First-principles data

| Formula | Symmetry | Method | Result | lab value |
|---|---|---|---|---|
| GaV₄C₃ | P6₃/mmc, hexagonal | r²SCAN | ρa(300 K) 25 μΩ·cm; electrical resistivity along the c axis at 300 K 95 μΩ·cm | - |
| ScRu6P4 | P-6m2 | r²SCAN | ρa(300 K) 98 μΩ·cm; electrical resistivity along the c axis at 300 K 24 μΩ·cm | - |
| CoDyC₂ | Amm2, orthorhombic | r²SCAN | ρa(300 K) 46 μΩ·cm; ρb(300 K) 68 μΩ·cm; electrical resistivity along the c axis at 300 K 55 μΩ·cm | - |
| Pd₂ZrSi₂ | I4/mmm, tetragonal | r²SCAN | ρa(300 K) 28 μΩ·cm; electrical resistivity along the c axis at 300 K 14 μΩ·cm | - |
| SnPd₂SrSi | P4/nmm, tetragonal | r²SCAN | ρa(300 K) 25 μΩ·cm; electrical resistivity along the c axis at 300 K 86 μΩ·cm | - |
| ScAu4 | I4/m | PBEsol+SOC | ρa(300 K) 11 μΩ·cm; electrical resistivity along the c axis at 300 K 10 μΩ·cm | - |
| AlFe₇ | I4/mmm, tetragonal | GGA-PBEsol | ρa(300 K) 41 μΩ·cm; electrical resistivity along the c axis at 300 K 72 μΩ·cm | - |
| Y₂SrSe₃ | P-3m1, trigonal | r²SCAN | ρa(300 K) 56 μΩ·cm; electrical resistivity along the c axis at 300 K 210 μΩ·cm | - |
| NdNi2In | Pmma | r²SCAN | ρa(300 K) 22 μΩ·cm; ρb(300 K) 21 μΩ·cm; electrical resistivity along the c axis at 300 K 35 μΩ·cm | - |
| Ti₂HfN | Cmmm, orthorhombic | r²SCAN | ρa(300 K) 30 μΩ·cm; ρb(300 K) 19 μΩ·cm; electrical resistivity along the c axis at 300 K 18 μΩ·cm | - |
| SrSi₆ | Cmcm, orthorhombic | r²SCAN | ρa(300 K) 8.9 μΩ·cm; ρb(300 K) 100 μΩ·cm; electrical resistivity along the c axis at 300 K 80 μΩ·cm | - |
| Ga₂NiCa | Cmcm, orthorhombic | r²SCAN | ρa(300 K) 16 μΩ·cm; ρb(300 K) 33 μΩ·cm; electrical resistivity along the c axis at 300 K 13 μΩ·cm | - |
| Ru₃HoB₂ | P6/mmm, hexagonal | r²SCAN | ρa(300 K) 54 μΩ·cm; electrical resistivity along the c axis at 300 K 26 μΩ·cm | - |
| AlAuCa | Pnma, orthorhombic | PBEsol+SOC | ρa(300 K) 34 μΩ·cm; ρb(300 K) 20 μΩ·cm; electrical resistivity along the c axis at 300 K 28 μΩ·cm | - |
| TiAsTe | Immm, orthorhombic | r²SCAN | ρa(300 K) 33 μΩ·cm; ρb(300 K) 80 μΩ·cm; electrical resistivity along the c axis at 300 K 63 μΩ·cm | - |
| NiYGe | Pnma, orthorhombic | r²SCAN | ρa(300 K) 52 μΩ·cm; ρb(300 K) 27 μΩ·cm; electrical resistivity along the c axis at 300 K 46 μΩ·cm | - |
| AlFeCo₂ | P4/mmm, tetragonal | GGA-PBEsol | ρa(300 K) 5.0 μΩ·cm; electrical resistivity along the c axis at 300 K 6.2 μΩ·cm | - |
| PtSrGe₃ | I4mm, tetragonal | r²SCAN | ρa(300 K) 20 μΩ·cm; electrical resistivity along the c axis at 300 K 28 μΩ·cm | - |
| InAg₃Mg₂La₃ | Amm2, orthorhombic | r²SCAN | ρa(300 K) 53 μΩ·cm; ρb(300 K) 130 μΩ·cm; electrical resistivity along the c axis at 300 K 130 μΩ·cm | - |
| Bi₃Sr₇O₂ | I4/mmm, tetragonal | PBEsol+SOC | ρa(300 K) 71 μΩ·cm; electrical resistivity along the c axis at 300 K 170 μΩ·cm | - |
| GaNiNd | Pnma, orthorhombic | r²SCAN | ρa(300 K) 84 μΩ·cm; ρb(300 K) 82 μΩ·cm; electrical resistivity along the c axis at 300 K 83 μΩ·cm | - |
| Al₂Au₂Tb | P4/nmm, tetragonal | r²SCAN | ρa(300 K) 16 μΩ·cm; electrical resistivity along the c axis at 300 K 25 μΩ·cm | - |
| Mg₁₇CaBa | R3m, rhombohedral | r²SCAN | ρa(300 K) 28 μΩ·cm; electrical resistivity along the c axis at 300 K 24 μΩ·cm | - |
| Sn₂Pr | Cmmm, orthorhombic | r²SCAN | ρa(300 K) 24 μΩ·cm; ρb(300 K) 45 μΩ·cm; electrical resistivity along the c axis at 300 K 28 μΩ·cm | - |
| Zr₈N₅ | P-4m2, tetragonal | r²SCAN | ρa(300 K) 72 μΩ·cm; electrical resistivity along the c axis at 300 K 38 μΩ·cm | - |
| C49 HfSi₂ | - | PBEsol+SOC | ρa(300 K) 15 μΩ·cm; ρb(300 K) 38 μΩ·cm; electrical resistivity along the c axis at 300 K 12 μΩ·cm | resistivity = 62 μΩ cm (bulk material, depends strongly on preparation), resistivity = 60 μΩ cm (orthorhombic, 298 K) |
| Zn₂IrNi | P4/mmm, tetragonal | PBEsol+SOC | ρa(300 K) 5.4 μΩ·cm; electrical resistivity along the c axis at 300 K 7.8 μΩ·cm | - |
| Al₃Ru₄Fe | P4/mmm, tetragonal | GGA-PBEsol | ρa(300 K) 12 μΩ·cm; ρb(300 K) 13 μΩ·cm; electrical resistivity along the c axis at 300 K 24 μΩ·cm | - |
| Ga₂Sc₂Te | R-3m, rhombohedral | PBEsol+SOC | ρa(300 K) 24 μΩ·cm; electrical resistivity along the c axis at 300 K 25 μΩ·cm | - |
| IrNdGe | Pnma, orthorhombic | r²SCAN | ρa(300 K) 58 μΩ·cm; ρb(300 K) 44 μΩ·cm; electrical resistivity along the c axis at 300 K 71 μΩ·cm | - |
| PdHfAs | P-62m, hexagonal | r²SCAN | ρa(300 K) 160 μΩ·cm; electrical resistivity along the c axis at 300 K 100 μΩ·cm | - |
| PtBaSi₃ | I4mm, tetragonal | r²SCAN | ρa(300 K) 22 μΩ·cm; electrical resistivity along the c axis at 300 K 39 μΩ·cm | - |